Task: estimate the rev-vdW-DF2 result for decomposition of adsorbed RhH(PF3)3 to adsorbed RhH(PF3)2 and adsorbed PF3 on Al/Rh-terminated RhAl(110).
Answer: Rh-P bond length in the transition state (breaking bond) 2.79 angstrom, imaginary frequency of the transition state (magnitude, rigid slab) 106 cm-1, q_ads(TS), net Bader charge -0.84 e and ΔE_ZPE‡ for the forward reaction 0.00 eV

Task: estimate the rev-vdW-DF2 result for RhCl(PF3)* → RhCl* + PF3* on Si-terminated RhSi(011) (MnP-type, b < a < c) (remark: a much lower path may exist).
Answer: Rh-P bond length in the transition state (breaking bond) 3.75 angstrom, imaginary frequency of the transition state (magnitude, rigid slab) 27 cm-1, q_ads(TS), net Bader charge -1.00 e and ΔE_ZPE‡ for the forward reaction -0.01 eV